Within r2SCAN, the (101) facet of barium tin fluoride (Ba₄SnF₁₀) in I4/m (10.3 Å thick) is found to have an ionization potential of 5.25 eV.
A two-dimensional crystal of indium selenide (InSe) was studied in LDA, where its ionization potential equals 6.15 eV.
Within r2SCAN, a slab model of the (100) surface of sodium indium bromide (Na₄InBr₅) (parent-cubic {310} orientation, thickness of about 14 Å, with replacement of the outermost sodium by lithium) is found to have an ionization potential of 4.56 eV.
The (110) surface of Rb2PdH2 in I4/mmm (9.0 Å film) was studied in r2SCAN, where its ionization potential equals 3.17 eV.
Within TM, the (010) facet of HgCd₂SeTe₂ in Cmc2₁ (7.8 Å thick) is found to have an ionization potential of 5.37 eV.
A sheet of Hf3Ti2S10 in C2/m (2 layers) was studied in BEEF-vdW, where its ionization potential equals 6.49 eV.
The (100) facet of magnesium zinc oxide (MgZnO₂) in Pmmn (7.5 Å thick) was studied in HSE06, where its ionization potential equals 5.70 eV.
Within HSE06, the (112̄0) facet of potassium lutetium oxide (KLuO₂) in P6₃/mmc (8.4 Å thick) is found to have an ionization potential of 3.79 eV.